| Formula | Space group | Method | Result |
|---|---|---|---|
| Sr2CuTeO6 | I4/m | r2SCAN+U | calculated Kane energy of the transition across the least direct gap 0.00 eV; calculated height of the onset of absorption above the band gap 0.20 eV; birefringence at 589 nm 0.183; refractive index at 589 nm 2.27 |
| Ga2Al4O9 | P-3c1 | r²SCAN | calculated Kane energy of the transition across the least direct gap 2.77 eV |